Computed values

crystal & space group & method & density of electronic states at ε$_{F}$ [per eV per atom] \\
\hline
Au$_{7}$Zn$_{2}$Al$_{2}$ intermetallic & Imm2 & r2SCAN meta-GGA & 0.23 \\
La$_{3}$Pt$_{4}$Al$_{2}$ intermetallic & C2/m & r2SCAN meta-GGA & 0.74 \\